DFT results

Formula, Theory, Remark, Conduction band lineup (CuAlSe2 measured from SiGe) [eV]
tetragonal CuAlSe2(110)/cubic SiGe(110), r²SCAN+rVV10 with HSE06 band edges, not checked against measurements, 0.17